Task: estimate the r²SCAN on r²SCAN+rVV10 geometries result for a surface Rh atom (bonded to 9 Rh, and to B of the adsorbate; 0.1 Å below the adsorbate-free surface's top heavy atom) beside intact adsorbed BCl3 on bare (111)-oriented rhodium surface (adsorbate coverage of 1.01 per nm²) (remark: at best metastable, as a reacted form is lower).
Answer: Bader charge of Rh (ground state) -0.17 e and Bader charge of Rh (with the core hole, counting its charge) -0.29 e